Calculated properties

* wurtzite GaN in P63mc, interstitial Rh, charge 0, spin 1/2, about C1 symmetry, nucleus: Ga with 4 N at 1.85 to 1.95 Å, 3.52 Å from the atom with the most spin: DD-PBE0 on HSE06 geometries quadrupole coupling eQVzz/h of ⁶⁹Ga -16.5 MHz, net spin on the atom (in its Voronoi cell) 0.012 electrons